First-principles data

According to HSE06 on r²SCAN geometries, an O atom (bonded to 2 In, 1 Ga and 1 Zn at 1.86 to 2.33 Å) in InGaZnO4 in the amorphous phase (pristine structure from quench run 2) (remark: such values missed their lab check; a learned potential made the glass) has a ¹⁷O NMR quadrupolar coupling parameter C_Q of 1.83 MHz.